Simulation summary

Crystal; Space group; Case; Theory; Remark; Result
Nb₂VWC₃; R3m, rhombohedral; neutral point defect W_{V}, 28-atom cell; DFT-HSE06; -; average DOS within approximately ±0.4 eV of the Fermi level 0.282 states/eV per atom
LiFeN; Pmn2₁, orthorhombic; -; DFT-PBEsol; -; V/N 9 A^3/atom
YNiCu; -; slab cut parallel to the (110) plane, about 9 Å thick (on the ordered crystal's own axes); DFT-PBEsol; -; average DOS within approximately ±0.2 eV of the Fermi level 0.618 states/eV per atom
FeAs₄(001) surface; C2/m, monoclinic; 4.6 Å film; DFT-PBEsol; -; "average DOS within approximately ±0.2 eV of the Fermi level 0.566 states/eV per atom; spin polarisation near the Fermi level -46.47 %; largest atomic spin magnetic moment 0.917 Bohr magnetons"
Y₃Cu(110) surface; P4/mmm, tetragonal; 4.9 Å film; DFT (LDA); doubtful: it includes the strain energy of another functional's geometry; surface energy γ 1.2 J m⁻²
Sr₃Ca₄Zn; P4/mmm, tetragonal; neutral point defect Ca_{Sr} (site 1 of 2), 32-atom cell, from the pure elements; BEEF-vdW; doubtful: it includes the strain energy of another functional's geometry; energy of formation 0.0 eV
Y₂Pt₅Cu₅; Pmmm, orthorhombic; neutral point defect Pt_{Cu} (next to 3 Cu and 5 Pt), 24-atom cell, from the pure elements; DFT-PBEsol; -; energy of formation -0.3 eV
MgSc₃O; Pm-3m, cubic; neutral point defect Vac_{Sc}, 40-atom cell, from the pure elements; DFT (LDA); doubtful: it includes the strain energy of another functional's geometry; energy of formation 2.2 eV